Calculated properties

At the DLPNO-CCSD(T)/CBS//B3LYP-D4 plus ωB97M-V/SMD solvation level, the B(OH)₂-OSi(OH)₃ + H₃PO₄ reaction in water (B–O cleavage, borosilicate glass cluster model) (1 M etchant, no further explicit water, associative path) (remark: this method missed its lab check) shows a G_rel of the reactant complex (RC) at 25 °C, with the infinitely separated reactants set to zero of 7.4 kJ/mol, a Gibbs energy of activation for TS1 measured from the separated reactants (B-O formation and H transfer, 25 °C) of 58.9 kJ/mol, a Gibbs free energy of the intermediate (adduct) relative to the separated reactants at 25 °C of 54.0 kJ/mol, a Gibbs free energy change ΔG on going from the separated reactants to the second TS (B–O scission) at 25 °C of 57.4 kJ/mol and a Gibbs free energy of the product complex relative to the separated reactants at 25 °C of 20.2 kJ/mol.
According to LAK on r²SCAN geometries, an O atom (neighbours Ga at 1.83 Å (which has 4 O), Ga at 1.97 Å (4 O), Zn at 2.01 Å (4 O); H at 2.08 Å; 2.08 Å from the defect) at interstitial H (charge 0; as unbonded H; nearest metals Zn at 2.4 Å, Ga at 2.6 Å, Ga at 2.7 Å, Ga at 2.7 Å and Ga at 2.8 Å) in Ga-Zn-O in the amorphous phase (Ga:Zn at. ratio 5:1) (remark: a learned potential made the glass; this form is never the stable one in HSE06) has a s-like net spin within the atom's PAW radius of 0.009 electrons and a p component of the local spin magnetization in the PAW sphere of 0.114 electrons.
According to rev-vdW-DF2//r²SCAN+rVV10, the reaction Mg* + 2 Cl* + PF3(g) → Mg vacancy + MgCl2(PF3)(g) at a top Mg atom (originally bonded to 5 Cl) on MgCl₂(101̄4) surface (1.56 nm² slab cell) (remark: not checked against measurements) has a ΔE_rxn per atom removed (overall reaction) of 2.84 eV.
According to ωB97X-D3(BJ), the gas-phase ligand exchange Co(Me-amd)2 + Al(CH3)3 → Co(Me-amd)(CH3) + Al(Me-amd)(CH3)2 (Me-amd: N,N'-dimethylacetamidinate) has a transition-state entropy at 298 K and 1 bar (relative to the separated reactants, quartet path, step 1 of 2) of -199.2 J/(mol K) and a zero-point contribution to the transition-state enthalpy (relative to the separated reactants, quartet path, step 1 of 2) of 8.1 kJ/mol.
At the r²SCAN on HSE06 geometries level, Be on Al's site next to a vacancy of N in wurtzite AlN (P63mc) (charge -1, spin 1/2, about Cs symmetry, nucleus: N with 4 Al at 1.87 to 1.92 Å, 3.66 Å from the atom with the most spin, mean of 2 alike) (remark: the sign means little, as η is near 1) shows a ¹⁴N nuclear quadrupole coupling constant of -0.24 MHz.
At the HSE06-D3(BJ)//r²SCAN+rVV10 level, the etch reaction AlF3(s) + 3 CH3COOH(g) → Al(CH3COO)3(g) + 3 HF(g) of bulk crystalline AlF₃ (R-3c) (remark: only r2SCAN+rVV10 has a lab check's verdict) shows a ΔE_rxn per atom removed (overall reaction) of 2.73 eV.
At the optB88-vdW//rev-vdW-DF2 level, the reaction SiH3Cl* → SiH3* + Cl* on Ni/Si-terminated NiSi(111) precovered with 0.6 iPr-dad per nm² (1.54 nm² cell, iPr-dad: 1,4-diisopropyl-1,4-diazabutadiene) (remark: the same calculation in rev-vdW-DF2 missed its lab check on clean surfaces' barriers; the saddle is mainly another motion than the bond's breaking; further bonds break past the saddle) shows a reverse reaction barrier with respect to separately adsorbed products of 1.61 eV and an E_a,app (from the gas-phase reactant) of -0.24 eV.
According to r2SCAN, Be replacing Ga (Be_Ga) in β-Ga₂O₃ (C2/m, monoclinic) (0 charge state, 4-fold coordinated Ga site, Cs symmetry) has an average distance between the defect Be atom and 3 neighboring O atoms of 1.636 Å and a total spin moment m_spin of 1 μB.
According to rev-vdW-DF2, the decomposition of SiH₃N(CH₃)₂* to SiH₂N(CH₃)₂* + H* over silicon-terminated tetragonal WSi₂(112) with preadsorbed chlorine (8.0 atoms/nm²) (slab cell with a surface area of 1.24 nm²) (remark: this method missed its lab check on clean surfaces' barriers; the layer has a lower arrangement that the search missed; the surface itself rearranges; may include a further rebuilding of the surface) has an E_a,app (from the gas-phase reactant) of 1.09 eV.
At the PBEsol on HSE06 geometries level, a vacancy–Al defect pair (V_O–Al_Y) in cubic O₃Y₂ (Ia3̄, cubic) (charge +1, spin 1/2, on the Y site with 6 O at a mean 2.28 Å, about C1 symmetry, nucleus: Y with 5 O at 2.20 to 2.34 Å, 4.1 Å from the atom with the most spin) (remark: hardly checked against measurements for such a metal; the orbital term is left out, and may be large; the isotropic part lacks core polarization) shows an isotropic HFCC of ⁸⁹Y of -75.6 MHz and a ⁸⁹Y uniaxial hyperfine constant (A∥ − a_iso)/2 of -4.60 MHz.
According to r2SCAN, vacancy-mediated Zn diffusion in trigonal CTa₂ (P3̄m1, trigonal) (occupying the Ta lattice site, associated with a missing Ta atom) (remark: not checked against measurements; activation energies built on it missed their lab check) has a barrier to migration parallel to the (001) plane of 3.62 eV, an upper bound on the migration barrier for three-dimensional diffusion of 5.64 eV and a peak energy of the highest impurity–vacancy exchange step, measured from the most strongly bound impurity–vacancy pair of 1.55 eV.
At the r²SCAN+rVV10 level, the reaction B-N + H2S → B-SH + H-N of one molecule with one B-N bond in amorphous sp² network of BN (at the bond with the most stable TS found) (remark: barely checked against measurements; the glass is a bond-switching model; probably about 0.2 eV too low, to judge by coupled cluster on molecules) shows a ΔE‡ relative to the molecule's lowest minimum beside the bond of 0.64 eV.
According to LAK on r²SCAN geometries, an O atom (bonded to 1 In, 1 Ga and 1 Zn; 3.05 Å from the defect) at an O vacancy with one H 2.4 Å away (charge -1; as H on metal; the missing O was bonded to 2 Ga and 1 Zn; the metals nearest to the vacant site are Zn at 1.4 Å, Ga at 1.4 Å, Ga at 2.0 Å, Zn at 3.4 Å and Zn at 3.7 Å) in InGaZnO₄ quenched into the amorphous state at 3 K ps⁻¹ (remark: such values missed their lab check; a learned potential made the glass; it may ionize in a larger cell; metals trap two of the electrons, and in HSE06 such forms are almost never as stable as charge +1) has a ¹⁷O quadrupolar coupling constant C_Q of 3.08 MHz.
According to r²SCAN-D4/SMD//B3LYP-D4, the aqueous Ti(OH)₂F-OTi(OH)₃ + OH⁻ reaction (Ti–O cleavage, TiO₂ cluster model) (reactants plus 3 explicit H2O, etchant conc. 1 M, hydrolysis route) (remark: this method missed its lab check; the change with temperature is unreliable; the metal has fewer neighbors than in many solids, so may react far more easily than its film; the metal may hold too few waters; ωB97M-V's barriers on metals are below measured ones; forms with a further bridge, which can be much lower, were left out) has a common logarithm of the transition-state theory (TST) rate per bond per second in 1 molar etchant at 80 °C of 8.2.
At the level of a mean-field microkinetic model on optB88-vdW//rev-vdW-DF2 (worse than guessing on published processes), thermal atomic layer deposition of Mo₅Si₃ from MoI₄ followed by Si₃H₈ on the Si-terminated Mo₅Si₃(110) surface (doses: 10 Pa for 2 s then 100 Pa for 10 s, with 5 s purges) (remark: this model missed its lab check; growth from the precursor alone may be false; some by-products' volatility is assumed; no growth of Mo5Si3; that may be false, as this functional puts deposition too far uphill) shows a net areal density of Mo atoms added per cycle at 100 °C of 0.00 atoms/nm², a net areal density of Si atoms added per cycle at 100 °C of 0.00 atoms/nm², a net areal density of Mo atoms added per cycle at 200 °C of 0.00 atoms/nm², a net areal density of Si atoms added per cycle at 200 °C of 0.00 atoms/nm², a net areal density of Mo atoms added per cycle at 300 °C of 0.00 atoms/nm² and a net areal density of Si atoms added per cycle at 300 °C of 0.00 atoms/nm².
At the r²SCAN on HSE06 geometries level, Co replacing La (Co_La) in hexagonal La₂O₃ (P3̄m1, trigonal) (charge +2, spin 3, about Cs symmetry, nucleus: O with 5 La at 2.67 to 2.81 Å and 4 O at 2.96 to 2.98 Å, 3.35 Å from the atom with the most spin) (remark: a lower, rearranged state exists) shows a quadrupolar coupling constant χ of oxygen-17 of -14.5 MHz and a Voronoi spin population of the atom of 0.821 electrons.
According to r²SCAN on r²SCAN+rVV10 geometries, a surface C atom (bonded to 3 C, and to O of the adsorbate; 0.1 Å above the adsorbate-free surface's top heavy atom) beside intact adsorbed acetylacetone (enol) on clean diamond C(100)(2×1), symmetric-dimer reconstruction (coverage = 0.99/nm2) (remark: at best metastable, as a reacted form is lower) has a C Bader charge (ground state) of 0.48 e and a q_Bader(C) with the core hole (hole charge included) of -0.47 e.
At the harmonic transition-state theory on r²SCAN+rVV10//rev-vdW-DF2 level, the reaction Si2H6* → 2 SiH3* on Si-terminated tetragonal MoSi2(112) precovered with 4.0 N(CH3)2 per nm² (1.24 nm² cell) (remark: the same calculation in rev-vdW-DF2 missed its lab check on clean surfaces' barriers; the barrier may be too high, as the path starts above the reactants' lowest state) shows a log10 k_f(200 °C) in s⁻¹ of -3.1, a log10 k_f(300 °C) in s⁻¹ of -0.7, a log10 k_f(400 °C) in s⁻¹ of 1.0 and a log10 of the reactive sticking probability at 300 °C, assuming no blocking by the layer of -13.2.
According to RPBE//rev-vdW-DF2, atomic H adsorbed on Si-terminated TaSi2(10-12) precovered with 6.5 I per nm² (1.53 nm² cell) (remark: the same calculation in rev-vdW-DF2 missed its lab check on clean surfaces; the surface itself rearranges; the search may have missed a lower arrangement of the layer) has a formation energy referenced to gas-phase H₂ of 0.10 eV and a weakening of adsorption relative to the clean surface (positive if weaker) of 0.32 eV.
At the HSE06 ΔSCF on r²SCAN+rVV10 geometries level, a C atom (in C4H8O; bonded to 2 H and 2 C; one of 2 alike) of reacted butanal (inserted into a surface Si-O bond) on surface of dried amorphous SiO₂, with exposed Si atoms under strain and 1.4 free OH per square nanometre (coverage = 0.69/nm2) (remark: not checked against measurements; one small patch, and a learned potential made the glass; the surface is metastable, as it has a lower form; other products may be lower) shows a core-level C 1s binding-energy shift (relative to C bonded to 2 H and 2 C in gaseous butanal, a mean over 2 such atoms) of -0.71 eV.
At the ωB97X-D3(BJ) level, the gas-phase abstraction Rh(Me-amd)(CO)2 + Cl → Rh(CH3NC(CH3)NCH2)(CO)2 + HCl (Me-amd: N,N'-dimethylacetamidinate) shows a bond length r(C–H) (reactant 1, reacting bond) of 1.10 Å, a MBO of the reacting C–H bond in reactant 1 of 0.96, a Hirshfeld partial charge on the Rh atom of the first reactant of 0.22 e and a Hirshfeld (stockholder) charge on the carbon atom at the site of reaction in the first reactant of -0.07 e.
At the PBEsol level, a perfect crystal of fluorite NiSi2 (tension normal to (113) at 0 K, lateral lattice fixed, no shear, smallest cell so no slip is possible, tensile stress positive) shows a σ_nn(ε = 0%) of -0.1 GPa, a σ_nn(ε = 3%) of 6.2 GPa, a σ_nn(ε = 6%) of 11.4 GPa, a σ_nn(ε = 9%) of 15.5 GPa, a σ_nn(ε = 12%) of 18.9 GPa and a σ_nn(ε = 15%) of 21.7 GPa.
According to DD-PBE0 on HSE06 geometries, an O–Ti defect pair (Oᵢ–Ti_Hf) in ferroelectric orthorhombic HfO₂ (charge +1, spin 1/2, about C1 symmetry, nucleus: Ti with 8 O at 1.91 to 2.70 Å, part of the defect, 2.16 Å from the atom with the most spin) (remark: not checked against measurements; this charge is never the stable one; the electron may be partly the host's own; the sign means little, as η is near 1) has an e²qQ/h of ⁴⁷Ti of -35.1 MHz.
At the ωB97X-V level, the transition state of the gas-phase ligand exchange WH(O)Cl3 + AlH3 → WH2(O)Cl2 + AlH2Cl (singlet path) shows a W-Cl distance (breaking bond) of 2.30 Å, a breaking-bond W-Cl MBO of 1.03, an Al-H distance (breaking bond) of 1.59 Å, a breaking-bond Al-H MBO of 0.93, a d(W–H) of the forming bond of 3.66 Å and a Mayer bond order (MBO) of the W–H bond being formed of 0.03.
According to rev-vdW-DF2, the band of the O-H stretch of hydrogen-bonded OH bonded to Hf and Si (the higher in wavenumber of 2 such; one mode per cell) at the reacting site after the step O-H* + Hf(NMe2)4 → O-Hf(NMe2)3* + HNMe2 on 4H-SiC(0001), with one OH on each top Si atom (1.0 nm² cell) (remark: an idealized termination; the product may have lower forms) has a mean length of the bonds involved in the stretch of 0.989 Å.
According to rev-vdW-DF2, the decomposition of surface-bound PF₃ to surface-bound PF₂ and fluorine adatom on Rh(100) (remark: not checked against measurements) has a reaction energy with each species adsorbed separately of 0.05 eV.
According to harmonic transition-state theory on optB88-vdW//rev-vdW-DF2, the dissociation of SiI₃CH₃* into SiI₂CH₃* and I* on the Si-terminated HfSi(210) surface (lattice parameters b < c < a) (remark: the same calculation in rev-vdW-DF2 missed its lab check on barriers; it probably has a faster way to split; no saddle was found on the path) has a log10 k_b (s⁻¹ per site, unit coverages) at 300 °C of 4.3 and a log10 of the reaction probability per gas-surface collision at 300 °C of 0.0.
According to PBEsol on HSE06 geometries, a Mg–La defect pair (Mg_Hf–La_Hf) in ordered Hf₀.₅Zr₀.₅O₂ (Pc, monoclinic) (polar orthorhombic phase, Hf and Zr in alternate (001) planes, charge 0, spin 1/2, about C1 symmetry, nucleus: Mg with 6 O at 2.00 to 2.27 Å, part of the defect, 3.09 Å from the atom with the most spin) (remark: a lower, rearranged state exists) has a ²⁵Mg quadrupolar coupling constant C_Q of 8.89 MHz and a Voronoi spin population of the atom of 0.001 electrons.
At the LAK with a full core hole on r²SCAN geometries level, an O atom (neighbours Ga at 1.80 Å (which has 4 O), Ga at 1.89 Å (3 O), Zn at 1.94 Å (4 O); 3.0 Å from the defect) at an O vacancy (charge 0; the missing O was bonded to 1 In, 1 Ga and 1 Zn; nearest metals Zn at 1.5 Å, Ga at 1.7 Å, In at 2.5 Å, In at 3.1 Å and Ga at 3.4 Å) in amorphous In-Ga-Zn-O (In:Ga:Zn = 3:2:1) (1 eV line broadening, absolute energy scale set by the measured peak of ZnO) (remark: such values missed their lab check; a learned potential made the glass) shows an O K-edge onset energy (σ = 0.25 Mb) of 532.15 eV, an O K-edge XAS intensity-weighted average energy (IWAE, 528–548 eV) of 538.91 eV, an O K-edge XANES peak energy (peak 1 of 2) of 536.2 eV and an O K-edge XAS peak position (peak 2 of 2) of 537.9 eV.
According to r2SCAN, a free-standing 0.86 nm thick (010) film of orthorhombic PdSi (Pnma, orthorhombic) (thickness of 5 atomic planes) (remark: this method missed its lab check on elements' work functions) has a work function Φ of 4.71 eV.
According to r2SCAN, cubic W (Pm3̄n, cubic) (A15 phase, pure shear stress on the (001) plane in the [110] direction) has a W–W distance for the most elongated W–W neighbor pair under 0% shear strain of 2.823 Å, a W–W distance for the most elongated W–W neighbor pair under 1.4% shear strain of 2.836 Å, a W–W distance for the most elongated W–W neighbor pair under 3.5% shear strain of 2.856 Å, a W–W distance for the most elongated W–W neighbor pair under 7% shear strain of 2.890 Å, a W–W distance for the most elongated W–W neighbor pair under 10.5% shear strain of 2.927 Å and a W–W distance for the most elongated W–W neighbor pair under 14% shear strain of 2.965 Å.
At the ωB97M-V/C-PCM//B3LYP-D4 level, the aqueous cleavage of the Mo-O bond of MoO2(OH)-OMoO2OH (a cluster model of MoO3) by F⁻ (6 further explicit waters, etchant at 1 mol/L, a path on which the metal first binds the new group) (remark: this method missed its lab check; includes the metal's uptake of water; the metal may hold too few waters; forms with a further bridge, which can be much lower, were left out) shows a G_rel of the reactant complex (RC) at 25 °C, with the infinitely separated reactants set to zero of -71.1 kJ/mol, a Gibbs energy of activation for TS1 measured from the separated reactants (Mo-F formation and H transfer, 25 °C) of -36.8 kJ/mol, a G(intermediate) − G(separated reactants) at 25 °C (bond intact, new non-aqua ligand on the metal) of -98.2 kJ/mol and a Gibbs free energy of the product complex relative to the separated reactants at 25 °C of -63.9 kJ/mol.